{"formula": "beta-Si3N4", "sg": "P63/m", "case": "C on N's site, 2c (on the threefold axis) N site, charge +1, C relaxed off the site, no free-carrier scattering, 1e20 defects/cm³, 300 K, relaxation-time approximation", "xc": "PBEsol (partly with r²SCAN force constants) + T-matrix and Boltzmann transport", "remark": "the same calculation in r2SCAN missed its lab check on dopants that give free carriers; the defect's scattering is probably a little low; this method makes the pure crystal's conductivity far too high", "frequency below which phonons carry 50% of the heat [THz]": 3.9, "phonon mean-free-path threshold below which 50% of heat conduction occurs [nm]": 280}